r²SCAN predicts that an O atom (bonded to 1 Ga and 2 Zn; 3.10 Å from the defect) at an O vacancy with one H 3.4 Å away (charge -1; as H on metal; the missing O was bonded to 1 Ga and 3 Zn; the metals nearest to the vacant site are Zn at 1.5 Å, Ga at 1.6 Å, Zn at 2.8 Å, Zn at 3.3 Å and Zn at 3.4 Å) in amorphous oxide with a metal composition of In:Ga:Zn = 1:1:2 (remark: not checked against measurements; a learned potential made the glass; metals trap two of the electrons, and in HSE06 such forms are almost never as stable as charge +1; without the cell's charged background, about 0.2 eV higher per unit of positive charge; with the core hole its sign may differ) has an initial-state O 1s core-level binding energy shift relative to the O average in the defect-free film of 0.24 eV and an O 1s BE shift (initial state only, same atom, defective minus pristine) of 0.31 eV. r²SCAN predicts that an O atom (bonded to 1 Ga and 3 Zn; to 1 Ga and 2 Zn without the defect; 3.36 Å from the defect) at an O vacancy holding one H (charge -1; as H on metal; the missing O was bonded to 1 Ga and 3 Zn; nearest metals Ga at 1.8 Å, Zn at 2.1 Å, Zn at 2.2 Å, Zn at 2.8 Å and Zn at 3.2 Å) in amorphous gallium zinc oxide with an atomic Ga:Zn ratio of 1:2 (remark: not checked against measurements; a learned potential made the glass; metals trap two of the electrons, and in HSE06 such forms are almost never as stable as charge +1; without the cell's charged background, about 0.2 eV higher per unit of positive charge; with the core hole its sign may differ) has an initial-state O 1s core-level binding energy shift relative to the O average in the defect-free film of 0.39 eV and an O 1s BE shift (initial state only, same atom, defective minus pristine) of 0.12 eV. r²SCAN gives an O atom (bonded to 1 In and 3 Zn; 3.64 Å from the defect) at interstitial H (charge -1; as a hydroxyl; nearest metals Zn at 2.4 Å, Zn at 2.5 Å, Zn at 2.7 Å, Zn at 2.8 Å and In at 2.8 Å) in amorphous indium zinc oxide with an atomic In:Zn ratio of 1:5 (remark: not checked against measurements; a learned potential made the glass; it may ionize in a larger cell; metals trap two of the electrons, and in HSE06 such forms are almost never as stable as charge +1; includes a lasting rearrangement of the glass; without the cell's charged background, about 0.2 eV higher per unit of positive charge; with the core hole its sign may differ) an initial-state O 1s core-level binding energy shift relative to the O average in the defect-free film of -0.28 eV and an O 1s BE shift (initial state only, same atom, defective minus pristine) of 0.13 eV. r²SCAN gives an O atom (bonded to 3 In and 1 Zn; 2.78 Å from the defect) at an O vacancy holding one H (charge +1; as H on metal; the missing O was bonded to 2 Ga and 1 Zn; nearest metals Ga at 1.7 Å, Zn at 2.1 Å, Ga at 2.8 Å, Zn at 2.9 Å and In at 3.4 Å) in amorphous In-Ga-Zn oxide (In:Ga:Zn = 2:1:2) (remark: not checked against measurements; a learned potential made the glass; includes a lasting rearrangement of the glass; without the cell's charged background, about 0.2 eV higher per unit of positive charge; with the core hole its sign may differ) an initial-state O 1s core-level binding energy shift relative to the O average in the defect-free film of 0.10 eV and an O 1s BE shift (initial state only, same atom, defective minus pristine) of 0.24 eV. r²SCAN predicts that an O atom (bonded to 2 In and 1 Zn; 1.62 Å from the defect) at interstitial H (charge -1; as a hydroxyl; nearest metals Zn at 2.2 Å, In at 2.4 Å, In at 2.6 Å, Zn at 2.7 Å and Zn at 2.8 Å) in amorphous oxide with a metal composition of In:Ga:Zn = 2:1:3 (remark: not checked against measurements; a learned potential made the glass; it may ionize in a larger cell; metals trap two of the electrons, and in HSE06 such forms are almost never as stable as charge +1; without the cell's charged background, about 0.2 eV higher per unit of positive charge; with the core hole its sign may differ) has an initial-state O 1s core-level binding energy shift relative to the O average in the defect-free film of -0.48 eV and an O 1s BE shift (initial state only, same atom, defective minus pristine) of 0.04 eV. r²SCAN predicts that an O atom (bonded to 2 Ga; 3.40 Å from the defect) at an O vacancy holding one H (charge -1; as H on metal; the missing O was bonded to 3 Ga; nearest metals Ga at 1.9 Å, Ga at 2.2 Å, Ga at 2.5 Å, Ga at 2.5 Å and Ga at 2.9 Å) in amorphous In-Ga oxide (In:Ga = 1:2) (remark: not checked against measurements; a learned potential made the glass; metals trap two of the electrons, and in HSE06 such forms are almost never as stable as charge +1; includes a lasting rearrangement of the glass; without the cell's charged background, about 0.2 eV higher per unit of positive charge; with the core hole its sign may differ) has an initial-state O 1s core-level binding energy shift relative to the O average in the defect-free film of -1.07 eV and an O 1s BE shift (initial state only, same atom, defective minus pristine) of -0.26 eV. r²SCAN gives an O atom (bonded to 1 Ga and 3 Zn; 3.26 Å from the defect) at interstitial H (charge -1; as H on metal; nearest metals Zn at 1.6 Å, Ga at 2.6 Å, Zn at 2.7 Å, Zn at 3.0 Å and Ga at 3.0 Å) in amorphous gallium zinc oxide with an atomic Ga:Zn ratio of 1:5 (remark: not checked against measurements; a learned potential made the glass; usually not the lowest form at this charge; includes a lasting rearrangement of the glass; without the cell's charged background, about 0.2 eV higher per unit of positive charge; with the core hole its sign may differ) an initial-state O 1s core-level binding energy shift relative to the O average in the defect-free film of 0.30 eV and an O 1s BE shift (initial state only, same atom, defective minus pristine) of 0.16 eV. r²SCAN predicts that an O atom (bonded to 1 In and 2 Ga; 3.23 Å from the defect) at interstitial H (charge -1; as a hydroxyl; nearest metals In at 2.6 Å, In at 2.6 Å, In at 2.6 Å, Ga at 2.8 Å and In at 2.9 Å) in amorphous In-Ga oxide (In:Ga = 2:1) (remark: not checked against measurements; a learned potential made the glass; it may ionize in a larger cell; metals trap two of the electrons, and in HSE06 such forms are almost never as stable as charge +1; without the cell's charged background, about 0.2 eV higher per unit of positive charge; with the core hole its sign may differ) has an initial-state O 1s core-level binding energy shift relative to the O average in the defect-free film of -0.33 eV and an O 1s BE shift (initial state only, same atom, defective minus pristine) of -0.26 eV. r²SCAN predicts that an O atom (bonded to 2 Ga and 1 Zn; 3.80 Å from the defect) at an O vacancy (charge +2; the missing O was bonded to 2 In, 1 Ga and 1 Zn; nearest metals Ga at 2.0 Å, In at 2.1 Å, Zn at 2.2 Å, In at 2.2 Å and In at 3.4 Å) in amorphous In-Ga-Zn oxide (In:Ga:Zn = 3:2:1) (remark: not checked against measurements; a learned potential made the glass; without the cell's charged background, about 0.2 eV higher per unit of positive charge; with the core hole its sign may differ) has an initial-state O 1s core-level binding energy shift relative to the O average in the defect-free film of 0.00 eV and an O 1s BE shift (initial state only, same atom, defective minus pristine) of 0.03 eV. r²SCAN predicts that an O atom (bonded to 1 In and 3 Zn; 3.24 Å from the defect) at an O vacancy with one H 2.8 Å away (charge -1; as H on metal; the missing O was bonded to 3 In; the metals nearest to the vacant site are In at 1.4 Å, Zn at 2.0 Å, Zn at 2.4 Å, In at 2.5 Å and Zn at 3.2 Å) in amorphous indium zinc oxide with an atomic In:Zn ratio of 2:1 (remark: not checked against measurements; a learned potential made the glass; the structure isn't a minimum in HSE06; it may ionize in a larger cell; metals trap two of the electrons, and in HSE06 such forms are almost never as stable as charge +1; without the cell's charged background, about 0.2 eV higher per unit of positive charge; with the core hole its sign may differ) has an initial-state O 1s core-level binding energy shift relative to the O average in the defect-free film of 0.44 eV and an O 1s BE shift (initial state only, same atom, defective minus pristine) of 0.13 eV. r²SCAN gives an O atom (neighbours In at 2.09 Å (which has 5 O), In at 2.12 Å (5 O), In at 2.24 Å (6 O), In at 2.50 Å (5 O); 2.54 Å from the defect) at interstitial H (charge -1; as H on metal; nearest metals In at 1.8 Å, In at 2.2 Å, In at 2.8 Å, In at 3.0 Å and In at 3.3 Å) in amorphous indium zinc oxide with an atomic In:Zn ratio of 5:1 (remark: not checked against measurements; a learned potential made the glass; the structure isn't a minimum in HSE06; usually not the lowest form at this charge; without the cell's charged background, about 0.2 eV higher per unit of positive charge; with the core hole its sign may differ) an initial-state O 1s core-level binding energy shift relative to the O average in the defect-free film of -0.15 eV and an O 1s BE shift (initial state only, same atom, defective minus pristine) of -0.46 eV. r²SCAN gives an O atom (neighbours Ga at 1.85 Å (which has 3 O), Ga at 1.86 Å (4 O), Ga at 1.97 Å (5 O); 2.76 Å from the defect) at interstitial H (charge -1; as H on metal; nearest metals Ga at 1.6 Å, In at 2.3 Å, Ga at 3.0 Å, In at 3.1 Å and Ga at 3.2 Å) in amorphous In-Ga oxide (In:Ga = 1:5) (remark: not checked against measurements; a learned potential made the glass; usually not the lowest form at this charge; without the cell's charged background, about 0.2 eV higher per unit of positive charge; with the core hole its sign may differ) an initial-state O 1s core-level binding energy shift relative to the O average in the defect-free film of 0.15 eV and an O 1s BE shift (initial state only, same atom, defective minus pristine) of -0.53 eV. r²SCAN predicts that an O atom (bonded to 1 In and 3 Zn; 2.96 Å from the defect) at interstitial H (charge -1; as H on metal; nearest metals Zn at 1.7 Å, In at 2.0 Å, Zn at 2.8 Å, In at 3.3 Å and Zn at 3.4 Å) in amorphous In-Ga-Zn oxide (In:Ga:Zn = 1:1:4) (remark: not checked against measurements; a learned potential made the glass; usually not the lowest form at this charge; without the cell's charged background, about 0.2 eV higher per unit of positive charge; with the core hole its sign may differ) has an initial-state O 1s core-level binding energy shift relative to the O average in the defect-free film of -0.02 eV and an O 1s BE shift (initial state only, same atom, defective minus pristine) of -0.22 eV. r²SCAN predicts that an O atom (bonded to 3 Ga; 2.84 Å from the defect) at an O vacancy holding one H (charge -1; as H on metal; the missing O was bonded to 3 Ga; nearest metals Ga at 1.6 Å, Ga at 1.9 Å, Ga at 2.1 Å, Ga at 3.2 Å and Ga at 3.4 Å) in amorphous form of Ga2O3 (remark: not checked against measurements; a learned potential made the glass; metals trap two of the electrons; without the cell's charged background, about 0.2 eV higher per unit of positive charge; with the core hole its sign may differ) has an initial-state O 1s core-level binding energy shift relative to the O average in the defect-free film of 0.23 eV and an O 1s BE shift (initial state only, same atom, defective minus pristine) of 0.03 eV. r²SCAN gives an O atom (bonded to 1 In and 3 Zn; 2.91 Å from the defect) at an O vacancy holding one H (charge +1; as H on metal; the missing O was bonded to 3 In and 2 Zn; nearest metals Zn at 1.9 Å, In at 2.1 Å, In at 2.5 Å, In at 2.7 Å and Zn at 2.7 Å) in amorphous indium zinc oxide with an atomic In:Zn ratio of 1:2 (remark: not checked against measurements; a learned potential made the glass; without the cell's charged background, about 0.2 eV higher per unit of positive charge; with the core hole its sign may differ) an initial-state O 1s core-level binding energy shift relative to the O average in the defect-free film of 0.00 eV and an O 1s BE shift (initial state only, same atom, defective minus pristine) of -0.07 eV. r²SCAN gives an O atom (bonded to 1 Ga and 2 Zn; 3.66 Å from the defect) at an O vacancy (charge +2; the missing O was bonded to 2 Ga and 1 Zn; nearest metals Ga at 1.8 Å, Zn at 2.5 Å, Ga at 2.6 Å, Ga at 2.7 Å and Ga at 3.4 Å) in amorphous gallium zinc oxide with an atomic Ga:Zn ratio of 1:1 (remark: not checked against measurements; a learned potential made the glass; includes a lasting rearrangement of the glass; without the cell's charged background, about 0.2 eV higher per unit of positive charge; with the core hole its sign may differ) an initial-state O 1s core-level binding energy shift relative to the O average in the defect-free film of -0.17 eV and an O 1s BE shift (initial state only, same atom, defective minus pristine) of 0.08 eV.